Calculated properties

[DFT (PBE)] TiGa3O6 (R3) (remark: doubtful: it includes the strain energy of another functional's geometry): mixing energy relative to Ga2O3 and Ti2O3 in the R-3c structure = 65.93 meV/atom
[revTPSS] GaO3Ti (R3c, no. 161) (remark: doubtful: it includes the strain energy of another functional's geometry): mixing energy relative to Ga2O3 and Ti2O3 in the R-3c structure = 117.6 meV/atom